Simulation summary

The (11-20) surface of PdSe [R3m, no. 160] (film thickness 21.2 Å) was studied in rMS-RPBEl, where its DOS near EF (about ±0.2 eV) equals 0.400 states/eV per atom.

Ag substituting for Zn in SrPtCuZn [R3m] (1 in 8) was studied in r2SCAN meta-GGA (remark: doubtful), where its ΔE_sub equals 0.91 eV.

Within HISS+SOC, CaAuIn2 [Cmcm] (remark: doubtful) is found to have a DOS near EF (about ±0.2 eV) of 0.262 states/eV per atom.

Within r2SCAN meta-GGA, Ba2RaAl3Si3H3 [R3] is found to have a theoretical bandgap of 1.00 eV.

Within DFT-LDA, Sb substituting for Se (next to 3 Mo) in WMoS2Se2 [P3m1] (1 in 8) (remark: doubtful) is found to have a total spin moment ms of the cell of 0.003 μB and a largest atomic spin magnetic moment of 0.002 μB.

Ge incorporated on the Ni sublattice in CrB-type NiB (1 out of 12) was studied in DFT (PBEsol), where its ΔE_sub equals 4.02 eV.

Within vdW-DF-cx, a neutral Ag vacancy (site 1 of 2) in LaAg4Zn8 [C2/m, no. 12] (26-site supercell) is found to have a DOS near EF (about ±0.4 eV) of 0.475 states/eV per atom.

The (100) surface of β-WB [Cmcm] (9.5 Å film) was studied in r2SCAN meta-GGA, where its DOS near EF (about ±0.2 eV) equals 0.403 states/eV per atom.

Within DFT (PBEsol), a neutral O vacancy (2-fold site) in KSbO3-type KBiO3 (60-atom supercell, referenced to the pure elements) is found to have an energy of formation of 1.65 eV.

Within DFT-LDA, the (001) surface of beta-KBH4 (film thickness 13.0 Å) is found to have a surface energy of 0.18 J m-2.

Within PBEsol+DMFT, Fe4CoNiSn6 [Immm, no. 71] is found to have a largest long-lived d-shell local moment in the paramagnetic state of 1.160 μB, a maximum short-time (τ = 0) d-shell moment of 1.997 μB and a quasiparticle mass enhancement factor m*/mb of 2.859.

Within HSE06 hybrid DFT, Cu3Si [Pmmn, no. 59] is found to have a DOS near EF (about ±0.4 eV) of 0.216 states/eV per atom.

Within HSE06 hybrid DFT, the (11-20) surface of HgSnS [P3m1] (3.9 Å film) is found to have a VBM depth below vacuum of 5.44 eV.

Within HSE06 hybrid DFT, chalcopyrite CuInSe2 is found to have a theoretical largest energy gap near the Fermi level of 0.771 eV and a theoretical energy gap between occupied and unoccupied states of 0.771 eV. As measured, CuInSe2 (I-42d) has a band gap of 1.04 eV (chalcopyrite, 300 K).

The (001) surface of LiCaAs [P4/nmm, no. 129] (film thickness 13.7 Å) was studied in DFT-LDA, where its VBM depth below vacuum equals 2.85 eV.

Within r2SCAN meta-GGA, the (010) surface of Hf2ZrCN2 [Immm, no. 71] (film thickness 11.4 Å) is found to have a DOS near EF (about ±0.2 eV) of 0.268 states/eV per atom.